First-principles data

Al (aluminum) (Fm-3m, no. 225), Ru_Al-N_i pair, supercell of 108 sites, pair distance 3.45 Å, 2 shared host neighbours, N with 4 neighbouring Al / PBEsol on rescaled r2SCAN geometries (remark: not checked against measurements; may not be converged with the k-mesh) / binding energy (positive for attraction): -0.026 eV
unfunctionalized ZrN(100), ordered monolayer of the carboxylic acid C9H18O2 (R-COOH → RCOO* + ½ H2, R = octyl), molecules packed at 4.77 per nm², 1 to a cell / optB88-vdW on rev-vdW-DF2 geometries (remark: not checked against measurements) / per-molecule reaction energy ΔEr (from the uncoated surface and gaseous reactant, ΔEr < 0 favorable): -3.98 eV
t-phase ZrO2 (P42/nmc) with 12.5% Ho (cation-site basis) and 3.12% compensating O vacancies (O-site basis), stress-free, Zr28Ho4O62 SQS supercell, one configuration / DFT-PBEsol (remark: the same calculation in r2SCAN+rVV10 missed its lab check) / average clamped static dielectric constant: 38.9 / smallest principal static relative permittivity, strain-clamped: 29.7 / intermediate principal value of the clamped static dielectric tensor: 38.8 / largest principal static dielectric constant at fixed strain: 48.1
the aqueous equilibrium [Sn(C3H2O4)(H2O)2] ⇌ [Sn(C3H2O4)(OH)]⁻ + H2O + H⁺, ligand, in any protonation state: malonate / PBE0-D3(BJ)/SMD//B3LYP-D4 with no outer waters and a literature proton hydration energy (remark: the same calculation in ωB97M-V/SMD missed its lab check; the method's mean absolute error on like measurements is 4.1 log units) / acid ionization constant (pK_a) at 25 °C: 3.8
Fe_6/α-cristobalite SiO2(101) with 4.9 single Si–OH groups per nm², lowest-energy isomer identified, without surface reaction / DFT-PBEsol (remark: the same calculation in r2SCAN+rVV10 missed its lab check; may include a change of the surface itself; rests on an intact structure that is metastable against reacting with the surface) / −E_form per atom of the adsorbed cluster, relative to isolated adatoms (positive = stable): 2.49 eV / energy cost of splitting off one atom as an isolated adatom: 3.36 eV / E_form per atom (vs. bulk metal): 2.40 eV / energy released per atom on forming the adsorbed cluster from free gas-phase atoms (positive if exothermic): 3.25 eV / ΔE of fission into supported clusters of size 4 and 2: 3.95 eV / ΔE of fission into supported clusters of size 3 and 3: 4.95 eV
(0001)-oriented wurtzite-phase ZnO, surface-hydroxylated to 5.6 bridging OH groups/nm², surface O atom (bonded to Zn, and to Ga of the adsorbate; accepting an H bond from O; 0.6 Å above the adsorbate-free surface's top heavy atom) beside the adsorbed product of the step O-H* + Ga(NMe2)3 → O-Ga(NMe2)2* + HNMe2, areal coverage of 0.92 per square nanometer / r2SCAN ΔSCF on r2SCAN+rVV10 geometries (remark: its lab check passed, but had no case like this; the slab has an unscreened polarization field; the product may have lower forms) / final-state term of ΔEB(O 1s) relative to the substrate peak: 0.24 eV
HfSiO4 (hafnium silicate) (I4_1/amd, no. 141), Al at the Si position complexed with F at the O position, charge +1, spin 1/2, about C1 symmetry, nucleus: Hf with 8 O at 2.05 to 2.29 Å, 2.2 Å from the atom with the most spin / r2SCAN on HSE06 geometries / atomic spin population (Voronoi partitioning): -0.011 electrons
V_O+2H complex in a-GaZnO (Ga:Zn = 1:5), per-site values, averaged / HSE06 (relaxed in HSE06) + transition-state theory with r2SCAN prefactors (remark: a learned potential made the glass; not checked against measurements) / log10 of the lowest-barrier hop rate per second, two H on metals → H2, charge 0, 100 °C: -12.9 / log10 of the lowest-barrier hop rate per second, two H on metals → H2, charge 0, 250 °C: -5.2 / log10 of the lowest-barrier hop rate per second, two H on metals → H2, charge 0, 400 °C: -0.9
Zr diffusion along the coincidence interface of Cu(111) with Ru(0001), matched at 13:12 surface cells, rotated by 16.1°, Ru strained by -2.7% and -2.7% / DFT-r2SCAN (remark: this method missed its lab check; an idealized interface) / segregation energy relative to the most stable site in bulk Cu (negative = favourable): -1.14 eV
hydroxylated m-HfO2(-111) surface, 2.3 terminal OH groups and 2.3 bridging OH groups per nm², ordered monolayer of the silanetriol C8H20O3Si (O-H* + R-Si(OH)3 → O-Si(OH)2R* + H2O, R = octyl) / r2SCAN+rVV10 on rev-vdW-DF2 geometries (remark: this kind of calculation missed its lab check; the silanes aren't cross-linked; at one density or more, protons moved, so the layer isn't quite the equation's product; at one density or more, includes a rearrangement of the surface) / grafting density that minimizes the energy per molecule (candidates 2.29 and 4.58): 2.29 molecules/nm²
monolayer CuYP2S6 in the CuInP2S6 structure, upward dipole, relaxed starting from a polar structure / r2SCAN+rVV10 (remark: not checked against measurements; another form is lower than the polar one) / energy of the valence band top at the Gamma point measured from the vacuum level above: -6.190 eV / CBM energy at the K point referenced to the top-surface vacuum level: -3.929 eV
Rh(C2H7NO)(H2O)4³⁺ (aq), octahedral, singlet, ligand bound by 1 alcohol OH and 1 amine N, protonated at coordinated alcohol O; ligand, in any protonation state: ethanolamine / B3LYP-D4/C-PCM with no outer waters (remark: a structure keeps a stray imaginary mode) / highest harmonic frequency: 3780 cm-1
Si-Si scission of SiF3-SiH2BH3⁻ by OH⁻, aqueous phase, B:Si cluster model, extra explicit waters: 3, etchant: 1 M, mechanism: associative / B3LYP-D4/C-PCM (remark: this method missed its lab check; continuum solvation is poor at so high a charge) / rise in G at 25 °C evaluated between the same two points as the ωB97M-V barrier: 142.0 kJ mol⁻¹
heavily cadmium-doped InAlP2 (P-4m2) with 12.5% aluminum-site substitution (1.4×10²¹ cm⁻³), non-SOC calculation, ordered alloy host at its undoped r2SCAN lattice constants, periodic neutral impurity array / LAK on r2SCAN geometries (remark: not checked against measurements) / EC at 0.21 of ΓZ minus E_CBM (undoped host): 0.137 eV / change in the conduction valley energy at 0.21 of the Γ→Z path relative to the band edge due to doping: -0.019 eV / EC,R − E_CBM (undoped host): 0.324 eV / doping-induced change in the separation of the R conduction valley from the CB minimum: -0.055 eV
bare GaN(10-10), F atom (bonded to Mo; F-Mo 1.82 Å; one of 2 alike) of intact adsorbed MoF6, coverage 1.01 per nm² / PBEsol ΔSCF on r2SCAN+rVV10 geometries (remark: not checked against measurements; less sure, as electrons probably drifted into a level that the hole pulls down) / chemical shift ΔEb of the fluorine 1s binding energy relative to fluorine bonded to molybdenum in MoF6 vapour: -3.14 eV
MoN (molybdenum mononitride) (Pnma, no. 62), Ga at the N position / optB86b-vdW on r2SCAN geometries (remark: not checked against measurements; the perfect host can distort, which makes this less sure) / heat of solution of gallium (references: bulk Ga, N2): 5.35 eV
dissociation of Ni(CH3N(CH2)CH2CH2N(CH3)CH3)Cl2* into NiCl2* and CH3N(CH2)CH2CH2N(CH3)CH3* on Al/Ni-terminated NiAl(110) / harmonic transition-state theory on rev-vdW-DF2 (remark: this method missed its lab check on barriers) / log10 k_fwd (s⁻¹) at 200 °C: 8.2 / log10 k_fwd (s⁻¹) at 300 °C: 9.1 / log10 k_fwd (s⁻¹) at 400 °C: 9.7 / log10(k_rev/s⁻¹) at 300 °C, per site at unit coverages: 8.4
hydroxyl-covered monoclinic ZrO2(001) with a bridging OH density of 7.5 × 10¹⁴ cm⁻², C atom (in C7H11HfN; bonded to 3 H and N; one of 2 alike) of the adsorbed product of the step O-H* + O-Hf(C5H5)(NMe2)2* → (O)2Hf(C5H5)(NMe2)* + HNMe2 (earlier: HfCp(NMe2)3 binds at O-H and loses NMe2 as HNMe2), areal coverage of 0.93 per square nanometer / r2SCAN ΔSCF on r2SCAN+rVV10 geometries (remark: not checked against measurements; the product may have lower forms) / C 1s binding energy shift vs. C bound to 3 H and N in HfCp(NMe2)3 vapor: -0.44 eV / C 1s BE shift (initial-state only, vs. C bound to 3 H and N in CpHf(NMe2)3 gas): 0.59 eV / electronic relaxation component of the C 1s core-electron binding energy (CEBE) shift from C coordinated by 3 H and one N in gas-phase (C5H5)Hf[N(CH3)2]3: -1.03 eV
hydroxylated α-Al2O3(0001), with 15.3 bridging OH per nm², ordered monolayer of the aminosilane C15H33NSi (O-H* + R-SiMe2(NMe2) → O-SiMe2R* + HNMe2, R = undec-10-enyl), 2.56 molecules per nm², 2 per cell / rev-vdW-DF2 (remark: not checked against measurements) / per-molecule reaction energy ΔEr (from the uncoated surface and gaseous reactant, ΔEr < 0 favorable): -0.94 eV / SAM formation energy per area vs the unfunctionalized surface and gas-phase precursor (favorable when negative): -2.4 eV/nm²
dissociation of adsorbed SiH3N(CH3)2 into adsorbed SiH2N(CH3)2 and H on the Cl-covered, Si-terminated NiSi2(111) surface (8.7 Cl nm⁻²), slab area 1.15 × 10⁻¹⁴ cm² per cell / harmonic transition-state theory on r2SCAN+rVV10//rev-vdW-DF2 (remark: the same calculation in rev-vdW-DF2 missed its lab check on clean surfaces' barriers; the surface itself rearranges; the layer rearranges into a higher form than its reference, and a lower one may exist; may be too fast, as any rise to the separated fragments isn't counted) / log10 k_fwd (s⁻¹) at 200 °C: -2.9 / log10 k_fwd (s⁻¹) at 300 °C: -0.4 / log10 k_fwd (s⁻¹) at 400 °C: 1.4 / log10 of the reactive sticking probability at 300 °C, assuming no blocking by the layer: -13.6
hexagonal lanthanum oxide (P-3m1, no. 164), C at the O position, spin-polarized, total moment 1 μB at charge state +3 and 2 μB at charge state +2, not the lowest-energy structure but a metastable one at charge state +3 / DFT-HSE06 (remark: one charge is never the lowest (negative U); such barriers missed their lab check, and real ones can be far lower) / Marcus-theory energy barrier to electron capture, initial charge +3: 0.91 eV
bare tetragonal SrTiO3(001), TiO2-ended, ordered monolayer of the thiol C10H5F17S (R-SH → RS* + H*, R = 1H,1H,2H,2H-perfluorodecyl, H* on a surface anion), 1.65 molecules per nm², 1 per cell / BEEF-vdW on rev-vdW-DF2 geometries (remark: this kind of calculation missed its lab check; such changes were mostly too negative) / coating-induced vacuum level shift without band bending: 0.25 eV
ordered Hf0.5Zr0.5O2 (Cmmm, no. 65), Ca at the Zr position, chemical potentials referenced to the elemental phases / r2SCAN with HSE06 band edges (remark: not checked against measurements) / formation energy ΔEf with the Fermi level at the center of the bandgap: 3.27 eV / equilibrium charge state for a mid-gap Fermi level: -2 e
bimolecular gas-phase exchange CuI + SiH(CH3)3 → CuH + SiI(CH3)3 / ωB97X-D3(BJ) / ΔSr(T = 298 K, P = 1 bar): -10.0 J/(mol K) / ΔZPE_rxn: -8.5 kJ mol⁻¹